Simulation summary

## 4H-SiC(0001) surface with every top Si atom bearing one H, once 12.2 H/nm² have been adsorbed, 0.98 nm² cell
r2SCAN+rVV10 results
remark: a rebuilt layer, which a real surface needn't reach; from a provisional projection; on the hexagonally stacked one of this polytype's two terraces
bond-averaged ICOHP for intact back bonds from surface C with 1 added H to neighboring Si, after modification: -7.25 eV